compound & space group & method & energy of formation [eV per atom] \\
\hline
Mg$_{2}$ScSbO$_{6}$ & R$\bar{3}$, #148 & r2SCAN & -2.7 \\